Computed values

| compound | symmetry | system | theory | remark | result |
|---|---|---|---|---|---|
| bare bixbyite Y2O3(111) | - | C atom (in C2H5S; bonded to 2 H, C and S) of reacted EtSH (split into C2H5S (on Y) and H (on O)), coverage 0.52 per nm² | r²SCAN ΔSCF on r²SCAN+rVV10 geometries | not checked against measurements; other products may be lower | C 1s CLS relative to C bonded to 2 H, C and S in gas-phase ethanethiol -1.36 eV; initial-state part of the C 1s shift (relative to C bonded to 2 H, C and S in gaseous EtSH) -0.06 eV; final-state (screening) part of the C 1s shift (relative to C bonded to 2 H, C and S in gaseous EtSH) -1.30 eV |
| O/RuAl(100) (adatom, Al-terminated surface, preadsorbed CO at 11.2 nm⁻²) | - | 1.07 nm² cell | RPBE//rev-vdW-DF2 | the same calculation in rev-vdW-DF2 missed its lab check on clean surfaces; the layer rearranges into a higher form than its reference, and a lower one may exist | E_f (vs. H2O(g), H2(g)) 0.80 eV; adsorption energy relative to that on the clean surface (positive = destabilized) 1.62 eV |
| PtCl2(CO)2 + SiHCl3 → Pt(SiCl3)Cl(CO)2 + HCl (silylation, gas phase) | - | - | PW6B95-D3(BJ)//ωB97X-D3(BJ) | not checked against measurements; a lower saddle may exist | H(TS) − ΣH(isolated starting reactants) at 298 K for step 2 of 2 on the singlet path 102.1 kJ mol⁻¹ |
| wurtzite Al0.75Sc0.25N with As on 4.17% of the anion sites | - | stress-free, one quasi-random Al36Sc12N46As2 cell, uniform polarization reversal through the layered hexagonal structure | GGA-PBEsol | not checked against measurements | polarisation switching barrier 166.6 meV per formula unit; energy difference between the reversed and initial states at fixed dopant positions 37.4 meV per formula unit; ferroelectric polarization Ps along c, half of the total reversal 2P_s 110.5 μC/cm2 |
| ferroelectric orthorhombic hafnium dioxide | - | defect pair of La replacing Hf and Y replacing Hf, charge -1, spin 1/2, about C1 symmetry, nucleus: O with 3 Hf at 2.11 to 2.24 Å and 1 La at 2.43 Å, 4.59 Å from the atom with the most spin | HSE | this charge is never the stable one; the electron may be partly the host's own | atomic p spin population ρp (PAW sphere) 0.013 electrons |
| bare β-Si3N4(0001) | - | C atom (in C4H10AlO; bonded to 3 H and Al) of the adsorbed product of the step AlMe2(OiPr) → AlMe(OiPr)* + Me*, coverage 0.67 per nm² | PBEsol ΔSCF on r²SCAN+rVV10 geometries | not checked against measurements; the surface is metastable, as it has a lower form; the product may have lower forms | C 1s BE shift from the gas-phase DMAI value for C with bonds to 3 H and Al -0.69 eV |
| gas-phase protolysis Ru(EtCp)(dmpd) + HI → Ru(dmpd)I + EtCpH | - | EtCpH: 1-ethylcyclopentadiene, dmpd: 2,4-dimethylpentadienyl | ωB97X-D3(BJ) | a structure keeps a stray imaginary mode | entropy of the singlet transition state relative to the separated reactants at 298 K and 1 bar -140.7 J/(mol K); ZPE contribution to ΔH‡ relative to the separated reactants on the singlet surface -2.5 kJ mol⁻¹ |
| α-quartz GeO2 | P3121 | interstitial Cu | DD-RSH-CAM | a lower state may be missing; less sure for a partly filled d or f shell; the host's gap may be too wide; this method missed its lab check | (+/0) donor level below the conduction band 0.28 eV |
| gas-phase ligand exchange between ScBr3 and GeH4 to form ScHBr2 and GeH3Br | - | - | ωB97M-V//ωB97X-D3(BJ) | not checked against measurements | enthalpy of reaction at 298 K 141.4 kJ mol⁻¹; ΔGr at 1 bar and 100 °C 129.7 kJ mol⁻¹; ΔGr at 1 bar and 200 °C 125.7 kJ mol⁻¹; ΔGr at 1 bar and 300 °C 121.6 kJ mol⁻¹; ΔGr at 1 bar and 400 °C 117.2 kJ mol⁻¹ |
| 4H-SiC | P63mc | Li on C's site, 4H polytype, quasi-cubic (k) C site, charge +1, Li relaxed off the site, like an interstitial beside a vacancy, no free-carrier scattering, 1e20 defects/cm³ | PBEsol (partly with r²SCAN force constants) + T-matrix and Boltzmann transport | the same calculation in r2SCAN missed its lab check on dopants that give free carriers; the defect's scattering is probably a little low; from a small supercell, whose images affect the defect strongly; sensitive to a small gap between the defect's levels | avg. phonon-defect scattering rate (ΔIFC only, f = 2 THz) 2.2 ns⁻¹; avg. phonon-defect scattering rate (ΔIFC only, f = 3 THz) 18 ns⁻¹; avg. phonon-defect scattering rate (ΔIFC only, f = 4 THz) 150 ns⁻¹; avg. phonon-defect scattering rate (ΔIFC only, f = 6 THz) 230 ns⁻¹; avg. phonon-defect scattering rate (ΔIFC only, f = 8 THz) 170 ns⁻¹; avg. phonon-defect scattering rate (ΔIFC only, f = 12 THz) 170 ns⁻¹ |
| the reaction Ru(acac)3(g) + BH3(g) → Ru(s) + BH2OC(CH3)(CHC(CH3)(O))(g) + 1/5 CHCCHCO(g) + 2.433 CH3CHCH2(g) + 19/10 CO2(g) | - | acac: acetylacetonate | RPBE//rev-vdW-DF2 | this method missed its lab check, putting depositions too far uphill | reaction energy without zero-point or thermal corrections -2.34 eV; reaction free energy at 200 °C with each gas at 1 bar -5.26 eV; reaction free energy at 300 °C with each gas at 1 bar -5.84 eV; reaction free energy at 400 °C with each gas at 1 bar -6.41 eV |
| fluorinated wurtzite ZnO(10-10), with 11.9 F per nm² | - | reaction Zn(acnac)2* → Zn vacancy + Zn(acnac)2(g) (acnac = 4-iminopent-2-en-2-olate) at a top Zn atom (originally bonded to 4 F and 1 O), 1.34 nm² cell | ωB97M-V//r²SCAN+rVV10 | not checked against measurements; the surface is metastable, as it has a lower form | etch product desorption energy 3.04 eV |
| 3C-SiC (F-43m) with Zn on 3.12% of the C sites (1.5×10²¹ cm⁻³) | - | periodic array of neutral dopants, at the undoped r2SCAN lattice, no spin-orbit coupling | r²SCAN | not checked against measurements; the valence band edge is ill-defined | computed minority-channel Zn p gap-level centroid, E − E_VBM 1.71 eV; computed bottom of the minority-spin zinc p level in the gap above the valence band edge 1.45 eV; computed top of the minority-spin Zn p level in the gap above the valence band edge 2.00 eV; minority-spin in-gap Zn p level occupation 51 %; fraction of the minority-spin Zn p in-gap state localized on Zn 28 % |
| hydroxylated α-cristobalite SiO2(101) (single silanols, 4.9 OH/nm²) | - | band of the Si-O stretch of OH bonded to Si (one mode per cell) at the reacting site after the step O-H* + InMe3 → O-InMe2* + CH4, 1.6 nm² cell | rev-vdW-DF2 | the product may have lower forms | mean bond length ⟨r⟩ of the stretching bonds 1.642 angstrom |
| isolated Ti adatom on Ir(111) under 1.5% biaxial tensile strain | - | - | r²SCAN+rVV10 | not checked against measurements | surface migration energy by the hopping mechanism, easiest direction 0.453 eV |
| amorphous 3:1:1 indium-gallium-zinc oxide | - | O atom (bonded to 1 In and 2 Ga; 3.98 Å from the defect) at interstitial H (charge -1; as H on metal; nearest metals In at 1.7 Å, Ga at 2.4 Å, Ga at 2.9 Å, In at 2.9 Å and In at 3.2 Å) | r²SCAN | not checked against measurements; a learned potential made the glass; usually not the lowest form at this charge; without the cell's charged background, about 0.2 eV higher per unit of positive charge; with the core hole its sign may differ | ΔEB(O 1s, initial state) with respect to the pristine-film O average 0.04 eV; O 1s binding energy shift in the initial-state approximation, relative to the same atom without the defect 0.19 eV |